ruthenium metal [P6$_{3}$/mmc, no. 194], (0001) cleavage with Co replacing Ru atoms at the fracture plane, Co coverage 3.95 atoms nm⁻² or 1 per 4 primitive 1×1 cells, no net cell charge, cleavage through a 2.13 Å interlayer gap | r2SCAN (remark: not checked against measurements) | relaxed work of separation (both faces together) 5.45 J/m²